DFT results

| compound | space group | theory | result |
|---|---|---|---|
| NaSmP4O12 | P21/c | r2SCAN | electron effective mass m* 0.61 m0 |
| AsMoO6Sr | P312 | r2SCAN+U | volume per atom 13.4 Å³ per atom |
| Y2Pt3InAl4 | P-4m2 | r2SCAN | CIE L* 77; CIELAB a* (+ red, − green) 7; CIE 1976 b* coordinate 6; CIELAB chroma 9 |
| Cl6MgPuRb | P-31c | r2SCAN+U | occupation n_4p per Rb atom 6.0; mean energy of the filled rubidium 4p states measured from the valence band edge -9.95 eV; occupation n_6d per Pu atom 1.7; occupation n_5f per Pu atom 5.2; mean energy of the filled plutonium 5f states measured from the valence band edge -0.57 eV; occupation n_3p per Cl atom 5.6 |
| Na3PaTe6Th2 | C2/m | r2SCAN+rVV10 | volume per atom 31.9 Å³ per atom |
| FeN4Zr6 | Cmcm | r2SCAN | net magnetization 0.00 μB per atom |
| CuLiNa2O2 | P42/mnm | r2SCAN | E_above_hull 34 meV atom⁻¹; cohesive energy Ec 3.58 eV/atom; density 3.04 g/cm³ |
| Ca(OH)F | Pmn21 | HSE06 | calculated bandgap energy 6.94 eV |